First-principles data

According to r²SCAN, interstitial He in MgZr8Al2Pb3SnN4 (P3m1) has a binding energy of one added He atom of -0.69 eV, a volume that one added He atom takes up of 24.3 Å³ and a change of the cell's net moment with one He atom added of 0.00 μB. At the r²SCAN level, a helium interstitial defect (Heᵢ) in gallium hafnium nitride GaHf₃N₂ (P6₃/mmc) shows a binding energy of one added He atom of -2.25 eV, a volume that one added He atom takes up of 6.1 Å³ and a change of the cell's net moment with one He atom added of 0.00 μB. At the r²SCAN level, interstitial He in NbS (P-6m2) shows a binding energy of one added He atom of -3.52 eV, a volume that one added He atom takes up of 6.8 Å³ and a change of the cell's net moment with one He atom added of 0.00 μB. According to r²SCAN, a helium interstitial defect (Heᵢ) in potassium lanthanum oxide KLaO₂ (P6₃/mmc) (remark: in a cell of 24 atoms) has a binding energy of one added He atom of -0.44 eV and a volume that one added He atom takes up of 3.3 Å³. According to r²SCAN, interstitial He in Nb2O5 (Pnma) has a binding energy of one added He atom of -0.41 eV, a volume that one added He atom takes up of 2.1 Å³ and a change of the cell's net moment with one He atom added of 0.00 μB. According to r²SCAN, a helium interstitial defect (Heᵢ) in hafnium zirconium nitride Hf₅Zr₂N₂ (C2/m) has a binding energy of one added He atom of -2.35 eV, a volume that one added He atom takes up of 6.3 Å³ and a change of the cell's net moment with one He atom added of 0.00 μB. According to r²SCAN, a helium interstitial defect (Heᵢ) in LuTi₅Pt₅AuGe₆ (R3m) has a binding energy of one added He atom of -1.18 eV, a volume that one added He atom takes up of 2.8 Å³ and a change of the cell's net moment with one He atom added of 0.00 μB. According to r²SCAN, a helium interstitial defect (Heᵢ) in scandium zirconium nitride ScZr₄N₄ (I4/m) (remark: in a cell of 18 atoms) has a binding energy of one added He atom of -2.76 eV and a volume that one added He atom takes up of 3.7 Å³. At the r²SCAN level, a helium interstitial defect (Heᵢ) in zirconium arsenide Zr₃As₂ (Pnma) shows a binding energy of one added He atom of -2.06 eV, a volume that one added He atom takes up of 4.2 Å³ and a change of the cell's net moment with one He atom added of 0.00 μB. According to r²SCAN, a helium interstitial defect (Heᵢ) in titanium aluminum carbide Ti₃AlC₂ (P6₃/mmc) has a binding energy of one added He atom of -2.43 eV, a volume that one added He atom takes up of 5.9 Å³ and a change of the cell's net moment with one He atom added of 0.00 μB. According to r²SCAN, a helium interstitial defect (Heᵢ) in Na₂SbAsO₆ (Imma) has a binding energy of one added He atom of -0.16 eV, a volume that one added He atom takes up of 0.6 Å³ and a change of the cell's net moment with one He atom added of 0.00 μB. At the r²SCAN level, interstitial He in ThPt2In (P63/mmc) shows a binding energy of one added He atom of -1.37 eV, a volume that one added He atom takes up of 3.2 Å³ and a change of the cell's net moment with one He atom added of 0.00 μB.